The reaction [C8H17O3P]H* + Ru(EtCp)2 → [C8H17O3P]Ru(EtCp)* + EtCpH (Ru(EtCp)2 = bis(ethylcyclopentadienyl)ruthenium) at a full inhibitor layer of octylphosphonic acid (bound by OctPO3H2 + OH* → PC8H18O3* + H2O; 4.1 per nm²), less one molecule per cell, on a-SiO₂ slab with 4.1 surface OH per nm² (supercell area of 1.45 nm²) was studied in r²SCAN+rVV10 (remark: not checked against measurements; one patch of a glass that a learned potential made; the reference layer relaxed to a lower form; the slab has a lower form), where its reaction energy (from the separated reactants to the adsorbed products) equals 1.51 eV. Within HSE06-D3(BJ)//r²SCAN+rVV10, the reaction N-H* + Hf(NMe2)4 → N-Hf(NMe2)3* + HNMe2 (Hf(NMe2)4 = tetrakis(dimethylamido)hafnium) at a full inhibitor layer of benzoic acid (bound by PhCOOH + NH2* → C7H5O2* + NH3; 4.3 per nm²), less one molecule per cell, on a-Si₃N₄ with an areal density of 4.3 per nm² for NH₂ and 4.3 per nm² for NH (supercell area of 1.16 nm²) (remark: not checked against measurements; its edge-sharing tetrahedra may be unusually reactive; one patch of a glass that a learned potential made; the slab has a lower form) is found to have a reaction energy (from the separated reactants to the adsorbed products) of 2.59 eV and a reaction energy (from the separated reactants to the separated products) of 0.85 eV. The reaction MoCl5 → MoCl4* + Cl* at a full inhibitor layer of benzoic acid (bound by PhCOOH → C7H5O2* + ½ H2; 5.6 per nm²), less one molecule per cell, on bare TiN(100) surface (supercell area of 1.78 nm²) was studied in rev-vdW-DF2//r²SCAN+rVV10 (remark: not checked against measurements), where its reaction energy (from the separated reactants to the adsorbed products) equals -1.17 eV. The reaction Ru(tmm)(CO)3 → Ru(tmm)(CO)2* + CO (Ru(tmm)(CO)3 = tricarbonyl(trimethylenemethane)ruthenium) at a full inhibitor layer of bis(dimethylamino)dimethylsilane (bound by SiMe2(NMe2)2 + H* → SiC4H12N* + C2H7N; 2.0 per nm²) on amorphous MoO3 with 4.1 OH per nm² (a model of molybdenum's native oxide) (1.46 nm² cell) was studied in HSE06-D3(BJ)//r²SCAN+rVV10 (remark: not checked against measurements; one patch of a glass that a learned potential made), where its reaction energy (from the separated reactants to the adsorbed products) equals 1.26 eV and its reaction energy (from the separated reactants to the separated products) equals 1.43 eV. Within optB88-vdW//r²SCAN+rVV10, the reaction [CH3S]* + HfCl4 → Cl* + [CH3S]HfCl3 at a full inhibitor layer of methanethiol (bound by MeSH + OH* → CH3S* + H2O; 3.3 per nm²) on a-HfO₂ slab with 6.7 surface OH per nm² (supercell area of 1.19 nm²) (remark: not checked against measurements; in the adsorbed product the ligand only bridges to the surface; one patch of a glass that a learned potential made) is found to have a reaction energy (from the separated reactants to the adsorbed products) of -1.14 eV. Within optB88-vdW//r²SCAN+rVV10, the reaction WOCl4 → WOCl4* (between the inhibitors) at a full inhibitor layer of butanethiol (bound by BuSH → C4H9S* + ½ H2; 6.1 per nm²), less one molecule per cell, on bare W(110) (1.48 nm² cell) (remark: not checked against measurements; the inhibitors move aside, over an unknown barrier; the reference layer relaxed to a lower form) is found to have a reaction energy (from the separated reactants to the adsorbed products) of -2.45 eV. The reaction [C4H9S]* + MoCl5 → Cl* + [C4H9S]MoCl4* at a full inhibitor layer of butanethiol (bound by BuSH → C4H9S* + ½ H2; 5.0 per nm²), less one molecule per cell, on (2×1)-O/Mo(110) with 1/2 ML of O at 3-fold sites (supercell area of 1.82 nm²) was studied in r²SCAN+rVV10 (remark: not checked against measurements; the reference layer relaxed to a lower form), where its reaction energy (from the separated reactants to the adsorbed products) equals -1.72 eV and its reaction energy (from the separated reactants to the separated products) equals 0.33 eV. The reaction [C4H9S]* + MoCl5 → Cl* + [C4H9S]MoCl4 at a full inhibitor layer of butanethiol (bound by BuSH → C4H9S* + ½ H2; 5.9 per nm²) on clean (100) facet of Cu (supercell area of 1.01 nm²) was studied in r²SCAN+rVV10 (remark: not checked against measurements; includes a rearrangement of the surface; other bonds change too), where its reaction energy (from the separated reactants to the adsorbed products) equals -0.94 eV. The reaction Hf(NMe2)4 → HfC8H24N4(H)* (in which its N bonds to the surface's H, with what it took from the surface in brackets; Hf(NMe2)4 = tetrakis(dimethylamido)hafnium) on ruthenium (0001) with 100% of its fcc hollows filled by adsorbed H (supercell area of 1.01 nm²) was studied in rev-vdW-DF2//r²SCAN+rVV10 (remark: not checked against measurements), where its reaction energy (from the separated reactants to the adsorbed products, with the surface annealed) equals -1.31 eV. The reaction Ru(cymene)(chd·H)* + H2 → RuH(cymene)(chd·H)* + H* (with that H on an atom that held the fragment) on amorphous Ta₂O₅ at an OH density of 4.7 per nm² on which Ru(cymene)(chd) has bound as O-Ru(cymene)(chd·H)* by taking H from a surface O-H* (supercell area of 1.27 nm²) was studied in r²SCAN+rVV10 (remark: not checked against measurements; a product has no bond to the surface, and might desorb; one patch of a glass that a learned potential made; other bonds change too; the slab has a lower form), where its reaction energy (from the separated reactants to the adsorbed products) equals -0.37 eV.